Computed values

Compound & Symmetry & System & Functional & Remark & Result \\
\hline
Nb15 V1 & Cmmm, orthorhombic & +6.75% shear strain between [001] and [100] & DFT (r2SCAN) & - & mean nearest-neighbor separation 2.743 angstrom; minimum distance from V to its nearest neighbors 2.703 angstrom; maximum first-shell bond length around vanadium 2.885 angstrom \\
La1 O1 Si1 & C2/m, monoclinic & on the lattice of GdSiO & DFT-PBEsol & - & mean nearest-neighbor separation 2.313 angstrom; average distance from the La site to its 4 nearest neighbors 2.305 angstrom \\
C1 Lu4 Se3 & Cmmm, orthorhombic & on the lattice of Lu4CS3 & DFT (r2SCAN) & - & mean nearest-neighbor separation 2.526 angstrom; average distance from the Se site to its 6 nearest neighbors 2.733 angstrom \\
Pd5AuBi4 & Immm & +0.75% shear strain between [010] and [001] & DFT (r2SCAN) & - & mean nearest-neighbor separation 2.804 angstrom; minimum distance from Bi to its nearest neighbors 2.793 angstrom; maximum first-shell bond length around bismuth 3.027 angstrom \\
InTe-I & - & -2.4% biaxial strain in the (100) plane, other dimensions held & DFT (r2SCAN) & - & mean nearest-neighbor separation 2.991 angstrom; minimum distance from Te to its nearest neighbors 2.815 angstrom; maximum first-shell bond length around tellurium 2.815 angstrom \\
Al1 In5 P3 Sb3 & Amm2, orthorhombic & on the lattice of In5AlAs3Sb3 & DFT-PBEsol & - & mean nearest-neighbor separation 2.717 angstrom \\
L10 NiFe & P4/mmm & +2.25% shear strain between [001] and [110] & DFT-PBEsol & - & mean nearest-neighbor separation 2.455 angstrom; minimum distance from Ni to its nearest neighbors 2.455 angstrom; maximum first-shell bond length around nickel 2.511 angstrom \\
K1 O2 Sm1 & R$\bar{3}$m, rhombohedral & +2.25% uniaxial strain along [11-20], other dimensions held & DFT-PBEsol & - & mean nearest-neighbor separation 2.456 angstrom; minimum distance from K to its nearest neighbors 2.801 angstrom; maximum first-shell bond length around potassium 2.830 angstrom \\
Cd1 Cu2 Ge1 Te4 & Ama2, orthorhombic & on the lattice of Cu2CdSiTe4 & DFT (r2SCAN) & - & mean nearest-neighbor separation 2.603 angstrom; average distance from the Ge site to its 4 nearest neighbors 2.647 angstrom \\
N & R$\bar{3}$c, rhombohedral & +3.6% shear strain between [1-100] and [11-20] & rev-vdW-DF2 & - & mean nearest-neighbor separation 1.111 angstrom; minimum distance from N to its nearest neighbors 1.111 angstrom; maximum first-shell bond length around nitrogen 1.111 angstrom \\
Al2 In2 N5 Sc1 & R3m, rhombohedral & on the lattice of ScIn2Ga2N5 & hybrid DFT (HSE06) & - & mean nearest-neighbor separation 2.015 angstrom; average distance from the Al site to its 4 nearest neighbors 1.996 angstrom \\
Mo6 Nb1 Ta5 & Immm, orthorhombic & -4.5% biaxial strain in the (100) plane, other dimensions held & DFT (r2SCAN) & - & mean nearest-neighbor separation 2.657 angstrom; minimum distance from Mo to its nearest neighbors 2.654 angstrom; maximum first-shell bond length around molybdenum 2.752 angstrom \\
epsilon-O & C2/m, monoclinic & at 6 GPa & rev-vdW-DF2 & doubtful & mean nearest-neighbor separation 1.212 angstrom \\
L12 MnPt$_{3}$ & - & spins tetrahedral & DFT-PBEsol & - & mean nearest-neighbor separation 2.738 angstrom \\
LaFeO3 & R-3c & spins 90° spiral & DFT-PBEsol & - & mean nearest-neighbor separation 2.033 angstrom \\
S2 Se1 Y2 & R$\bar{3}$m, rhombohedral & on the lattice of Bi2S2Se & rev-vdW-DF2 & - & mean nearest-neighbor separation 2.714 angstrom; average distance from the Y site to its 6 nearest neighbors 2.830 angstrom \\